Simulation summary

* hydroxylated α-cristobalite SiO$_{2}$(101) (single silanols, 4.9 OH/nm²), band of the bend of CH bonded to two C and Hf (mixed with the C-C stretch of CH bonded to two C and Hf; the 3rd highest in wavenumber of 6 such; 4 modes per cell) at the reacting site after the step O-H* + HfCp2Cl2 → O-Hf(C5H5)2Cl* + HCl, 1.6 nm² surface cell: r²SCAN+rVV10 (remark: not checked against measurements; the product may have lower forms) per-cell infrared absorption intensity for light polarized normal to the surface 3.8 km/mol